Calculated properties

Formula & Symmetry & System & Method & Remark & Result & measured \\
\hline
AgInGa$_{4}$Te$_{3}$SSe$_{4}$ & Cm, monoclinic & - & DFT (PBEsol) & doubtful & hole mass (harmonic mean over directions) 0.209 m_e & - \\
NiPdIn4 & P4/mmm & - & DFT (LDA) & - & density of states within about 0.2 eV of the Fermi level 0.433 states/eV per atom & - \\
Rh4As4Te3S & Cm & - & DFT (r2SCAN) & - & volume 19.7 Å³ per atom & - \\
CsAlSe$_{2}$ & C2/c, monoclinic & - & optB88-vdW & - & computed smallest direct gap 2.723 eV & - \\
YHfZn$_{4}$ & P4/mmm, tetragonal & in the YHfCu$_{4}$ lattice & r2SCAN+SOC & - & density of states within about 0.2 eV of the Fermi level 0.737 states/eV per atom & - \\
CdMg$_{3}$ZnS$_{2}$Te$_{3}$ & Cm, monoclinic & biaxially strained by -2.4% in the (001) plane, cell otherwise fixed & HISS & - & computed band gap 2.61 eV & - \\
TiIn$_{3}$ & I4/mmm, tetragonal & - & DFT (PBEsol) & without LO-TO splitting & highest zone-center phonon 196 cm⁻¹ & - \\
Ba2CaF6 & Immm & - & DFT (PBEsol) & - & formation energy -3.89 eV per atom & - \\
SrCa$_{3}$Au$_{4}$As$_{4}$ & C2/m, monoclinic & - & DFT (LDA) & doubtful: it includes the strain energy of another functional's geometry & energy of mixing from SrAuAs and CaAuAs in the P63/mmc structure 3.823 meV/atom & - \\
Ca$_{4}$NAsTe & Cmcm, orthorhombic & - & DFT (PBEsol) & - & volume 23.9 Å³ per atom & - \\
hexagonal GST147 & - & uniaxial strain ∥ [1-100]: +0.8% & SCAN & - & computed band gap 0.21 eV & GeSb4Te7 (amorphous): optical gap = 0.5 eV (film, optical transmission) \\
InBN$_{2}$ & P-4m2, tetragonal & under an applied pressure of 3 GPa & DFT (r2SCAN) & - & lattice constant a 2.919 Å; lattice constant c 4.646 Å; density 6.446 g/cm³; mean distance to the nearest neighbour 1.776 Å; shortest distance from B to its first shell of neighbours 1.666 Å; longest distance from B to its first shell of neighbours 1.666 Å & - \\